Calculated properties

1. InGaZnO4 (amorphous), H atom (of a hydroxyl; nearest O at 0.994 and 1.67 Å; its O has Zn at 1.94 Å (which has 4 O), Ga at 1.94 Å (5 O)) at interstitial H (charge -1; as a hydroxyl; nearest metals Zn at 2.4 Å, Ga at 2.5 Å, Ga at 2.7 Å, Zn at 2.9 Å and Zn at 2.9 Å): r2SCAN meta-GGA (remark: such values missed their lab check, which had only other elements; a learned potential made the glass; it may ionize in a larger cell; metals trap two of the electrons, and in HSE06 such forms are almost never as stable as charge +1) ²H NMR quadrupolar coupling parameter C_Q 0.206 MHz, η (EFG) 0.10